{"formula": "SnGeO4", "sg": "Pmmm", "case": "(001) surface, 9.8 Å film", "xc": "DFT-HSE06", "calculated band gap [eV]": 2.6}
{"formula": "TiNbGe", "sg": "P-62m", "case": "(10-10) surface, 11.9 Å film", "xc": "DFT-HSE06", "work function [eV]": 4.1}
{"formula": "Cu4As", "sg": "I4/m", "case": "(110) surface, 8.2 Å film", "xc": "DFT-HSE06", "calculated band gap [eV]": 0.0}
{"formula": "Al4Co4Ni4CuAg3", "sg": "Immm, No. 71", "xc": "DFT-HSE06", "remark": "doubtful: it relaxed to a cell whose proportions differ from the given one's by over 8%", "calculated band gap [eV]": 0.0}